First-principles data

[rev-vdW-DF2] magnesium hafnate (MgHfO₃) (space group P4mm, No. 99): formation energy = -3.07 eV/atom
[r2SCAN+rVV10] In4Al3P6Sb (space group R3m): hole mass (harmonic mean over directions) = 0.297 m_e
[LMBJ] BaSrS2O8 (space group P-3m1) (remark: doubtful): hole mass (harmonic mean over directions) = 3.685 m_e
[r2SCAN] YCu₃B₂ (space group P6/mmm, No. 191): density of states within about 0.2 eV of the Fermi level = 0.463 states/eV per atom, shear modulus (Hill average) = 77.62 GPa, Young's modulus (Hill average) = 200.2 GPa, elastic constant C11 = 260.9 GPa, elastic constant C12 = 86.17 GPa, elastic constant C13 = 133.7 GPa